DFT results

We ran DFT-PBEsol on a neutral oxygen vacancy (V$_{\mathrm{O}}$) (site 3 of 4) in Rb$_{4}$CuSi$_{2}$O$_{7}$ (P$\bar{1}$, No. 2) (cell size N$_{atoms}$ = 28) and found that its net spin magnetization integrated over the cell is 2 μB and its largest atomic spin magnetic moment is 0.549 μB.
We ran DFT-r2SCAN on a neutral H interstitial in NiTaO4 (I41md) (36-atom cell) (remark: doubtful: the cell isn't fully relaxed) and found that its net spin magnetization integrated over the cell is 7 μB and its largest atomic spin magnetic moment is 1.473 μB.
When N substituting for O (5-fold site) in Ca6TiO8 (Fm-3m) (6.25% N) is calculated with B3LYP, the net spin magnetization integrated over the cell is 1 μB.
When a titanium-for-chromium substitution (Ti$_{\mathrm{Cr}}$) (site 1 of 3) in W$_{5}$Cr$_{3}$N$_{8}$ (P3m1, No. 156) (16.7% Ti-doped) is calculated with HISS, the net spin magnetization integrated over the cell is 10.38 μB and the largest atomic spin magnetic moment is 2.161 μB.